First-principles data

DFT-r2SCAN predicts that the (021) surface plane of AlU (Cmcm, No. 63) has a specific surface energy of 1.27 J/m².

DFT-r2SCAN predicts that ZnCuLa (Imma, No. 74) has an E_form of -0.18 eV per atom.